{"compound": "hafnium platinum sulfide (HfPtS4)", "space_group": "P2/m, No. 10", "system": "atomically thin sheet, 2-layer stack", "method": "HSE06", "remark": "doubtful: the cells may differ in a second way, such as a distortion that only some of them made, so their differences needn't come from the stated change", "computed band-gap energy [eV]": 1.7}
{"compound": "ordered W0.5Mo0.5GeSi", "system": "slab model of the (100) surface, around 8 Å in thickness, indices relative to the ordered structure's axes", "method": "LDA (VWN)", "DOS near E_F (about ±0.2 eV) [states/eV per atom]": 0.676}
{"compound": "ordered Ga0.5Al0.5As(11-20) surface", "space_group": "P3m1, No. 156", "system": "16.0 Å thick film", "method": "HSE06@PBE", "electron affinity χ [eV]": 3.7}
{"compound": "indium aluminum antimonide (In2AlSb3)", "space_group": "I-4m2, No. 119", "system": "(100) surface, 4.6 Å thick film", "method": "PBE", "surface energy per unit area [J/m2]": 0.3}
{"compound": "ordered NaAl0.5In0.5Si2O6", "space_group": "C2, No. 5", "method": "PBE", "ε(0)": 8}
{"compound": "WPb2 intermetallic", "space_group": "P6222, No. 180", "system": "(0001) surface, 10.2 Å thick film", "method": "PET-OMAD-S (machine-learned potential)", "surface energy per unit area [J/m2]": 0.5}
{"compound": "titanium niobium aluminum carbide (TiNbAlC)", "space_group": "P-3m1, No. 164", "system": "C_i^{0}, 32-atom simulation cell", "method": "PBEsol", "DOS near E_F (about ±0.4 eV) [states/eV per atom]": 0.387}
{"compound": "Al3AsSb2", "space_group": "P3m1", "system": "neutral Al vacancy (site 4 of 6), 36-atom cell", "method": "PBEsol", "remark": "doubtful", "total magnetic moment per cell [μ_B]": 0.009, "highest spin moment of any atom [μ_B]": 0.001}